DFT results

DFT (r2SCAN) gives MgZnGa$_{4}$ [#47] an ω$_{p}$ of 9.72 eV, a Fermi-surface rms average of v$_{F}$ of 13.7 ×10⁵ m/s, a bulk resistivity × electron mean free path of 7.42 ×10⁻¹⁶ Ω m², an ω$_{p}$,min of 9.26 eV, a maximum plasma frequency of 10.31 eV and a best-axis ρλ of 6.81 ×10⁻¹⁶ Ω m².

r2SCAN+rVV10 predicts that ScGeTe$_{4}$ [#36] has an ω$_{p}$ of 2.34 eV, a Fermi-surface rms average of v$_{F}$ of 4.72 ×10⁵ m/s, a bulk resistivity × electron mean free path of 44.0 ×10⁻¹⁶ Ω m², an ω$_{p}$,min of 0.89 eV, a maximum plasma frequency of 3.57 eV and a best-axis ρλ of 20.1 ×10⁻¹⁶ Ω m².

DFT (r2SCAN) predicts that Cr$_{2}$C [#164] has an ω$_{p}$ of 3.88 eV, a Fermi-surface rms average of v$_{F}$ of 2.80 ×10⁵ m/s, a bulk resistivity × electron mean free path of 9.90 ×10⁻¹⁶ Ω m², an ω$_{p}$,min of 3.53 eV, a maximum plasma frequency of 4.05 eV and a best-axis ρλ of 9.06 ×10⁻¹⁶ Ω m².

DFT (r2SCAN) gives Zr$_{4}$Al$_{2}$S [#12] an ω$_{p}$ of 3.46 eV, a Fermi-surface rms average of v$_{F}$ of 3.86 ×10⁵ m/s, a bulk resistivity × electron mean free path of 16.4 ×10⁻¹⁶ Ω m², an ω$_{p}$,min of 2.81 eV, a maximum plasma frequency of 4.41 eV and a best-axis ρλ of 10.3 ×10⁻¹⁶ Ω m².

r2SCAN+rVV10 predicts that BiAs$_{3}$ [#25] has an ω$_{p}$ of 1.84 eV, a Fermi-surface rms average of v$_{F}$ of 5.95 ×10⁵ m/s, a bulk resistivity × electron mean free path of 95.0 ×10⁻¹⁶ Ω m², an ω$_{p}$,min of 1.27 eV, a maximum plasma frequency of 2.47 eV and a best-axis ρλ of 58.4 ×10⁻¹⁶ Ω m².

r2SCAN+rVV10 predicts that La4SiPTe2 [P2/m] has an ω$_{p}$ of 3.04 eV, a Fermi-surface rms average of v$_{F}$ of 5.97 ×10⁵ m/s, a bulk resistivity × electron mean free path of 32.0 ×10⁻¹⁶ Ω m², an ω$_{p}$,min of 2.78 eV, a maximum plasma frequency of 3.19 eV and a best-axis ρλ of 29.8 ×10⁻¹⁶ Ω m².

DFT (r2SCAN) gives UCo4B [P6/mmm] an ω$_{p}$ of 3.22 eV, a Fermi-surface rms average of v$_{F}$ of 2.14 ×10⁵ m/s, a bulk resistivity × electron mean free path of 12.8 ×10⁻¹⁶ Ω m², an ω$_{p}$,min of 2.71 eV, a maximum plasma frequency of 4.04 eV and a best-axis ρλ of 11.1 ×10⁻¹⁶ Ω m².

DFT (r2SCAN) gives NpRh3Zn2 [P-3m1] an ω$_{p}$ of 3.54 eV, a Fermi-surface rms average of v$_{F}$ of 4.04 ×10⁵ m/s, a bulk resistivity × electron mean free path of 17.5 ×10⁻¹⁶ Ω m², an ω$_{p}$,min of 3.45 eV, a maximum plasma frequency of 3.71 eV and a best-axis ρλ of 15.2 ×10⁻¹⁶ Ω m².

DFT (r2SCAN) gives Zr$_{2}$PdGa [#38] an ω$_{p}$ of 3.59 eV, a Fermi-surface rms average of v$_{F}$ of 3.34 ×10⁵ m/s, a bulk resistivity × electron mean free path of 13.8 ×10⁻¹⁶ Ω m², an ω$_{p}$,min of 2.85 eV, a maximum plasma frequency of 4.17 eV and a best-axis ρλ of 11.1 ×10⁻¹⁶ Ω m².

DFT (r2SCAN) predicts that AgIn [#187] has an ω$_{p}$ of 7.64 eV, a Fermi-surface rms average of v$_{F}$ of 12.9 ×10⁵ m/s, a bulk resistivity × electron mean free path of 11.5 ×10⁻¹⁶ Ω m², an ω$_{p}$,min of 7.40 eV, a maximum plasma frequency of 7.76 eV and a best-axis ρλ of 11.3 ×10⁻¹⁶ Ω m².

DFT (r2SCAN) predicts that CrAg$_{7}$ [#225] has an ω$_{p}$ of 6.61 eV, a Fermi-surface rms average of v$_{F}$ of 10.6 ×10⁵ m/s, a bulk resistivity × electron mean free path of 12.8 ×10⁻¹⁶ Ω m² and a transport spin polarization P$_{t}$ of -36 %.

DFT (r2SCAN) predicts that Zr$_{3}$GeC [#63] has an ω$_{p}$ of 3.78 eV, a Fermi-surface rms average of v$_{F}$ of 4.45 ×10⁵ m/s, a bulk resistivity × electron mean free path of 15.7 ×10⁻¹⁶ Ω m², an ω$_{p}$,min of 2.94 eV, a maximum plasma frequency of 5.00 eV and a best-axis ρλ of 9.33 ×10⁻¹⁶ Ω m².

DFT (r2SCAN) predicts that Pt4InB [C2/c] has an ω$_{p}$ of 5.06 eV, a Fermi-surface rms average of v$_{F}$ of 6.59 ×10⁵ m/s, a bulk resistivity × electron mean free path of 13.3 ×10⁻¹⁶ Ω m², an ω$_{p}$,min of 4.85 eV, a maximum plasma frequency of 5.33 eV and a best-axis ρλ of 12.2 ×10⁻¹⁶ Ω m².

DFT (r2SCAN) predicts that Zr$_{5}$Ni$_{2}$Pt [#140] has an ω$_{p}$ of 2.04 eV, a Fermi-surface rms average of v$_{F}$ of 1.67 ×10⁵ m/s, a bulk resistivity × electron mean free path of 21.5 ×10⁻¹⁶ Ω m², an ω$_{p}$,min of 1.53 eV, a maximum plasma frequency of 2.25 eV and a best-axis ρλ of 18.1 ×10⁻¹⁶ Ω m².

DFT (r2SCAN) gives Ca$_{2}$Ru$_{2}$Ga [#71] an ω$_{p}$ of 4.70 eV, a Fermi-surface rms average of v$_{F}$ of 6.68 ×10⁵ m/s, a bulk resistivity × electron mean free path of 15.9 ×10⁻¹⁶ Ω m², an ω$_{p}$,min of 2.00 eV, a maximum plasma frequency of 6.06 eV and a best-axis ρλ of 9.92 ×10⁻¹⁶ Ω m².

DFT (r2SCAN) gives Pd$_{3}$B [#182] an ω$_{p}$ of 5.26 eV, a Fermi-surface rms average of v$_{F}$ of 6.47 ×10⁵ m/s, a bulk resistivity × electron mean free path of 11.9 ×10⁻¹⁶ Ω m², an ω$_{p}$,min of 5.03 eV, a maximum plasma frequency of 5.70 eV and a best-axis ρλ of 10.2 ×10⁻¹⁶ Ω m².

DFT (r2SCAN) predicts that Ag3SnBr2F6 [C2/m] has an ω$_{p}$ of 1.24 eV, a Fermi-surface rms average of v$_{F}$ of 1.69 ×10⁵ m/s, a bulk resistivity × electron mean free path of 56.6 ×10⁻¹⁶ Ω m², an ω$_{p}$,min of 0.85 eV, a maximum plasma frequency of 1.57 eV and a best-axis ρλ of 37.5 ×10⁻¹⁶ Ω m².

DFT (r2SCAN) predicts that TaNb$_{3}$C$_{4}$ [#65] has an ω$_{p}$ of 7.01 eV, a Fermi-surface rms average of v$_{F}$ of 7.98 ×10⁵ m/s, a bulk resistivity × electron mean free path of 8.19 ×10⁻¹⁶ Ω m², an ω$_{p}$,min of 6.73 eV, a maximum plasma frequency of 7.20 eV and a best-axis ρλ of 7.86 ×10⁻¹⁶ Ω m².

r2SCAN+rVV10 gives Ac$_{4}$B$_{4}$Br$_{5}$ [#12] an ω$_{p}$ of 1.75 eV, a Fermi-surface rms average of v$_{F}$ of 9.12 ×10⁵ m/s, a bulk resistivity × electron mean free path of 146 ×10⁻¹⁶ Ω m², an ω$_{p}$,min of 0.05 eV, a maximum plasma frequency of 2.99 eV and a best-axis ρλ of 50.0 ×10⁻¹⁶ Ω m².

DFT (r2SCAN) gives Ba$_{2}$Ni$_{2}$Ge$_{2}$N [#12] an ω$_{p}$ of 3.19 eV, a Fermi-surface rms average of v$_{F}$ of 4.63 ×10⁵ m/s, a bulk resistivity × electron mean free path of 23.5 ×10⁻¹⁶ Ω m², an ω$_{p}$,min of 1.65 eV, a maximum plasma frequency of 4.05 eV and a best-axis ρλ of 15.2 ×10⁻¹⁶ Ω m².

DFT (r2SCAN) predicts that CoNi$_{4}$Pd$_{3}$ [#139] has an ω$_{p}$ of 5.53 eV, a Fermi-surface rms average of v$_{F}$ of 3.75 ×10⁵ m/s, a bulk resistivity × electron mean free path of 7.99 ×10⁻¹⁶ Ω m², an ω$_{p}$,min of 5.31 eV, a maximum plasma frequency of 5.64 eV and a best-axis ρλ of 7.42 ×10⁻¹⁶ Ω m².

DFT (r2SCAN) predicts that ScRuSi [#62] has an ω$_{p}$ of 3.27 eV, a Fermi-surface rms average of v$_{F}$ of 2.79 ×10⁵ m/s, a bulk resistivity × electron mean free path of 13.7 ×10⁻¹⁶ Ω m², an ω$_{p}$,min of 2.35 eV, a maximum plasma frequency of 4.04 eV and a best-axis ρλ of 9.70 ×10⁻¹⁶ Ω m².

DFT (r2SCAN) gives Sc$_{3}$Ir$_{2}$In$_{3}$ [#189] an ω$_{p}$ of 4.69 eV, a Fermi-surface rms average of v$_{F}$ of 5.32 ×10⁵ m/s, a bulk resistivity × electron mean free path of 12.6 ×10⁻¹⁶ Ω m², an ω$_{p}$,min of 4.09 eV, a maximum plasma frequency of 5.70 eV and a best-axis ρλ of 9.36 ×10⁻¹⁶ Ω m².

r2SCAN+rVV10 predicts that La$_{4}$P$_{2}$TeSe [#10] has an ω$_{p}$ of 3.51 eV, a Fermi-surface rms average of v$_{F}$ of 5.69 ×10⁵ m/s, a bulk resistivity × electron mean free path of 23.7 ×10⁻¹⁶ Ω m², an ω$_{p}$,min of 3.04 eV, a maximum plasma frequency of 3.76 eV and a best-axis ρλ of 20.9 ×10⁻¹⁶ Ω m².

DFT (r2SCAN) gives LaBiRu2O7 [Imma] an ω$_{p}$ of 1.18 eV, a Fermi-surface rms average of v$_{F}$ of 1.84 ×10⁵ m/s, a bulk resistivity × electron mean free path of 78.4 ×10⁻¹⁶ Ω m², an ω$_{p}$,min of 1.03 eV, a maximum plasma frequency of 1.26 eV and a best-axis ρλ of 66.3 ×10⁻¹⁶ Ω m².

DFT (r2SCAN) gives Hf2NbCo [P4/mmm] an ω$_{p}$ of 4.61 eV, a Fermi-surface rms average of v$_{F}$ of 4.35 ×10⁵ m/s, a bulk resistivity × electron mean free path of 11.0 ×10⁻¹⁶ Ω m², an ω$_{p}$,min of 3.06 eV, a maximum plasma frequency of 5.22 eV and a best-axis ρλ of 8.58 ×10⁻¹⁶ Ω m².

DFT (r2SCAN) predicts that Y3Mg3IrZn2 [P-62m] has an ω$_{p}$ of 3.61 eV, a Fermi-surface rms average of v$_{F}$ of 3.37 ×10⁵ m/s, a bulk resistivity × electron mean free path of 13.7 ×10⁻¹⁶ Ω m², an ω$_{p}$,min of 3.06 eV, a maximum plasma frequency of 4.50 eV and a best-axis ρλ of 8.76 ×10⁻¹⁶ Ω m².

DFT (r2SCAN) gives Sr$_{2}$PdPt$_{3}$Al$_{4}$ [#115] an ω$_{p}$ of 4.58 eV, a Fermi-surface rms average of v$_{F}$ of 5.91 ×10⁵ m/s, a bulk resistivity × electron mean free path of 14.5 ×10⁻¹⁶ Ω m², an ω$_{p}$,min of 3.38 eV, a maximum plasma frequency of 5.08 eV and a best-axis ρλ of 11.4 ×10⁻¹⁶ Ω m².

DFT (r2SCAN) predicts that Y$_{2}$PdCuGa$_{4}$ [#38] has an ω$_{p}$ of 3.32 eV, a Fermi-surface rms average of v$_{F}$ of 5.28 ×10⁵ m/s, a bulk resistivity × electron mean free path of 26.1 ×10⁻¹⁶ Ω m², an ω$_{p}$,min of 2.72 eV, a maximum plasma frequency of 3.64 eV and a best-axis ρλ of 21.8 ×10⁻¹⁶ Ω m².

DFT (r2SCAN) predicts that Ba$_{2}$CuGa$_{7}$ [#115] has an ω$_{p}$ of 3.89 eV, a Fermi-surface rms average of v$_{F}$ of 6.33 ×10⁵ m/s, a bulk resistivity × electron mean free path of 21.7 ×10⁻¹⁶ Ω m², an ω$_{p}$,min of 2.88 eV, a maximum plasma frequency of 4.31 eV and a best-axis ρλ of 17.7 ×10⁻¹⁶ Ω m².

DFT (r2SCAN) predicts that Ni2CuAl [Cmmm] has an ω$_{p}$ of 5.37 eV, a Fermi-surface rms average of v$_{F}$ of 5.89 ×10⁵ m/s, a bulk resistivity × electron mean free path of 10.3 ×10⁻¹⁶ Ω m², an ω$_{p}$,min of 4.19 eV, a maximum plasma frequency of 6.74 eV and a best-axis ρλ of 6.81 ×10⁻¹⁶ Ω m².

DFT (r2SCAN) gives MgHf4InN2 [P-6m2] an ω$_{p}$ of 3.09 eV, a Fermi-surface rms average of v$_{F}$ of 3.76 ×10⁵ m/s, a bulk resistivity × electron mean free path of 21.3 ×10⁻¹⁶ Ω m², an ω$_{p}$,min of 2.81 eV, a maximum plasma frequency of 3.22 eV and a best-axis ρλ of 20.3 ×10⁻¹⁶ Ω m².